Formula	Space group	Case	Theory	Remark	Exfoliation energy in HSE06+TS [meV/Å²]
GaTeCl	#58	scheme: MBD-FI, parts: layers	HSE06+TS (on r²SCAN+rVV10's structures)	-	13.7
ZrTiSe4	P2/m	scheme: MBD-FI, parts: layers	HSE06+TS	-	31.4
CuSbTe	#12	scheme: MBD-FI, parts: layers	HSE06+TS (on r²SCAN+rVV10's structures)	-	23.8
CrNbSe5	P21/m	scheme: MBD-FI, parts: layers	HSE06+TS (on r²SCAN+rVV10's structures)	-	33.89
TlLiHPO₃	#5	scheme: MBD-FI, parts: layers	HSE06+TS (on r²SCAN+rVV10's structures)	unreliable with an alkali metal	31.3
Sn₂CaP₂	#194	scheme: MBD-FI, parts: layers	HSE06+TS (on r²SCAN+rVV10's structures, with its gain from restacking)	-	29.5
Pb₃B₂O₆	#12	scheme: MBD-FI, parts: layers	HSE06+TS (on r²SCAN+rVV10's structures)	-	25.8
zinc perrhenate	#164	scheme: MBD-FI, parts: layers	HSE06+TS (on r²SCAN+rVV10's structures)	-	28.0
ordered BiTe₀.₅S₂.₅	#63	scheme: MBD-FI, parts: layers	HSE06+TS (on r²SCAN+rVV10's structures, with its gain from restacking)	-	21.4
beta-tellurium(IV) oxide	#61	scheme: MBD-FI, parts: layers	HSE06+TS (on r²SCAN+D4's structures)	-	23.4
4Ha-tantalum(IV) selenide	-	scheme: MBD-FI, parts: layers	HSE06+TS	-	31.16
In₂ScSe₄	#166	scheme: MBD-FI, parts: layers	HSE06+TS	-	21.0